Simulation summary

an O vacancy with added F near the interface of amorphous Al2O3 on SnO(001) (1.1 Å deep in a-Al2O3, measured from interface 1) was studied in r2SCAN+rVV10 (remark: one site in one model; one charge is only metastable; includes a wider rearrangement of the stack; the same calculation in HSE06 missed its lab check), where its thermodynamic charge transition level ε(+1/0) referenced to the SnO valence band maximum equals 1.56 eV, its thermodynamic charge transition level ε(+1/-1) referenced to the SnO valence band maximum equals 0.26 eV and its thermodynamic charge transition level ε(0/-1) referenced to the SnO valence band maximum equals -1.04 eV.